DFT results

PBEsol ΔSCF on r2SCAN+rVV10 geometries run on pristine (-111) facet of m-HfO₂, surface Hf atom (bonded to 6 O, and to F of the adsorbate; 1.4 Å below the adsorbate-free surface's top heavy atom; one of 2 alike) beside reacted WF6 (split into F5W (on Hf and O) and F (on Hf)), at a coverage of 0.76/nm² (remark: its lab check passed, but had no case like this; other products may be lower; less sure for a transition metal in a compound) finished: Hf 4f7/2 chemical shift referenced to the substrate's own Hf 4f7/2 line = 0.11 eV
PBEsol ΔSCF on r2SCAN+rVV10 geometries run on a-SiO₂ (4.1 OH/nm²), Hf atom (in C5H5Hf; bonded to 5 C, and to 3 O of the surface) of the adsorbed product of the step O-H* + (O)2Hf(C5H5)(NMe2)* → (O)3Hf(C5H5)* + HNMe2 (earlier: HfCp(NMe2)3 binds at O-H and loses NMe2 as HNMe2, then the grafted group loses NMe2 as HNMe2 to another O-H), at a coverage of 0.69/nm² (remark: not checked against measurements; one small patch, and a learned potential made the glass; the surface is metastable, as it has a lower form; the product may have lower forms; less sure for a transition metal in a compound) finished: hafnium 4f7/2 binding energy minus that of hafnium bonded to 3 nitrogen and 5 carbon atoms in gaseous HfCp(NMe2)3 = 2.25 eV
PBEsol ΔSCF on r2SCAN+rVV10 geometries run on Ru(0001) surface with a 1/4 ML p(2×2) oxygen adlayer in hcp hollow sites, Hf atom (bonded to 4 F, and to O of the surface) of intact adsorbed HfF4, at a coverage of 0.99/nm² (remark: not checked against measurements; less sure for a transition metal in a compound) finished: ΔBE(Hf 4f7/2) vs. Hf bonded to 4 F in gas-phase HfF₄, after adding the work function Φ of the adsorbate-free surface = -3.38 eV